- Hf3SiO8 (space group P-43m), Bi substituting for Si, 1 in 4: HISS theoretical widest gap in the density of states around E_F 2.521 eV, theoretical HOMO-LUMO gap 1.676 eV, total magnetic moment per cell 1 μB, maximum local spin moment 0.195 μB
- Cd2OTe (space group I-42d): MACE-MPA-0 (machine-learned potential) E_form -0.73 eV/atom